compound & space group & case & theory & remark & electron affinity [eV] & experimental value \\
\hline
SrCd$_{2}$Sb$_{2}$ (11$\bar{2}$0) & P$\bar{3}$m1 & 9.6 Å thick layer & DFT-PBE & - & 3.35 & - \\
Al6P2As3Sb & Cm & (010) surface, 6.1 Å film & DFT-r2SCAN & - & 4.34 & - \\
zirconium nitride chloride & - & 2D sheet & DFT-PBEsol & - & 4.73 & - \\
B1 magnesium oxide (001) & - & 12.6 Å thick layer & DFT-PBEsol & - & 1.58 & MgO (Fm-3m): electron affinity = 1.2 eV \\
α-cristobalite SiO2 & P43212 & (001) surface, 7.0 Å film & DFT-PBEsol & - & 4.57 & SiO2 (phase not stated): electron affinity = 0.9 eV \\
SnGeSSe & Pm & 2D sheet, 2 monolayers & rev-vdW-DF2 & doubtful & 4.28 & - \\
zinc-blende aluminum phosphide (110) & - & 7.7 Å thick layer & HSE06@PBE & - & 4.16 & - \\
WS2 & - & neutral S vacancy in a sheet, 36-atom cell & DFT-PBE & - & 4.40 & - \\
CdZnSSe (11$\bar{2}$0) & R3m & 6.1 Å thick layer & PBE0@PBE & - & 3.31 & - \\
Ge$_{4}$H & - & 2D sheet, F substitution at the outermost H sites & DFT-PBEsol & - & 6.88 & - \\
barium disulfide (001) & Cmcm & 12.0 Å thick layer & DFT-PBEsol & - & 3.03 & - \\
W2S3Se & Pmc21 & sheet, 1 layer & rev-vdW-DF2 & doubtful & 4.11 & - \\
zirconium dioxide (100) & P4$_{2}$/nmc & 3.6 Å thick layer & PBE0@PBE & - & 1.59 & ZrO2 (phase not stated): electron affinity = 2.4 eV \\
anatase-type tin dioxide (110) & - & 7.1 Å thick layer & DFT-PBE & - & 4.91 & SnO2 (P42/mnm): electron affinity = 4.8 eV \\
SnGeSi (11$\bar{2}$0) & P3m1 & hydrogen-terminated film, 8.3 Å thick & DFT-PBEsol & - & 3.51 & - \\
YTlBr$_{4}$ (010) & Cmmm & 20.9 Å thick layer & DFT-PBE & - & 3.53 & - \\
SnSi$_{2}$Ge$_{3}$ (010) & Imm2 & hydrogen-terminated film, 12.1 Å thick & HSE06@PBE & - & 3.31 & - \\
YAl$_{2}$N$_{3}$ (100) & P2$_{1}$/m & 11.1 Å thick layer & HSE06@PBE & - & 2.84 & - \\
W$_{2}$MoS$_{4}$Se$_{2}$ & Cm & 2D sheet, 1-layer-thick film & HSE06@PBE & doubtful & 3.67 & - \\
GaAlNAs (11$\bar{2}$0) & R3m & 7.1 Å thick layer & DFT (LDA) & - & 4.20 & - \\
ScInN$_{2}$ (110) & P4/mmm & 9.1 Å thick layer & DFT-PBE & - & 3.65 & - \\
Sc2In2AlN5 & Imm2 & (010) surface, 4.6 Å film & AM05 & - & 2.66 & - \\
anatase TiO2 & I41/amd & (110) surface, 6.7 Å film & DFT-HSE06 & - & 3.81 & TiO2 (anatase, I41/amd): electron affinity = 3.9 eV \\
MgZnO$_{2}$ (110) & P4/mmm & 12.7 Å thick layer & DFT-HSE06 & - & 2.54 & - \\